Computed values

r2SCAN+SOC run on Ga2In2La3 (C2/m, no. 12) finished: density of states within about 0.2 eV of the Fermi level = 0.724 states/eV per atom
HSE run on Pd2La2Ca (P4/mbm, no. 127), (101) face, 12.7 Å thick layer finished: density of states within about 0.2 eV of the Fermi level = 0.704 states/eV per atom
GGA-PBEsol run on NiCo2W (I4/mmm, no. 139), (100) face, 3.6 Å thick layer finished: density of states within about 0.2 eV of the Fermi level = 1.799 states/eV per atom
r2SCAN+rVV10 run on CuNiNb6 (I4/mmm, no. 139), (100) face, 6.9 Å thick layer finished: density of states within about 0.2 eV of the Fermi level = 1.087 states/eV per atom
rev-vdW-DF2 run on MoNbO4 (I-4m2, no. 119) finished: density of states within about 0.2 eV of the Fermi level = 0.276 states/eV per atom
WC run on RhCuSrSb2 (P4/nmm, no. 129), (100) face, 9.1 Å thick layer finished: density of states within about 0.2 eV of the Fermi level = 0.516 states/eV per atom
HSE run on Sn2SbSe4 (Fdd2, no. 43), (100) face, 3.5 Å thick layer finished: density of states within about 0.2 eV of the Fermi level = 0.228 states/eV per atom
GGA-PBEsol run on MoTaSi (Ima2, no. 46), (010) face, 9.0 Å thick layer finished: density of states within about 0.2 eV of the Fermi level = 0.958 states/eV per atom